Simulation summary

| Compound | Case | Functional | Remark | Change in adsorption energy relative to the clean surface (positive = weaker binding) [eV] |
|---|---|---|---|---|
| C2H5 adsorbed on Ru(0001) precovered with 1.9 (MeCp) per nm² | 1.59 nm² cell | RPBE//rev-vdW-DF2 | the same calculation in rev-vdW-DF2 missed its lab check on clean surfaces; the clean surface's cell may differ in width | 0.26 |
| Rh(CH2CHCH2)3* on NH-precovered Rh(111), 5.7 NH nm⁻² | in-plane cell area 1.57 nm² | r2SCAN+rVV10//rev-vdW-DF2 | the same calculation in rev-vdW-DF2 missed its lab check on clean surfaces; an adsorbed state may be short-lived; it may split as it lands; the slab's lower magnetic state isn't used; it binds differently on the clean surface | 1.35 |
| NH3* on C6H6-precovered Mo(321), 1.2 C6H6 nm⁻² | in-plane cell area 1.67 nm² | RPBE//rev-vdW-DF2 | the same calculation in rev-vdW-DF2 missed its lab check on clean surfaces; the clean surface's cell may differ in width | 0.16 |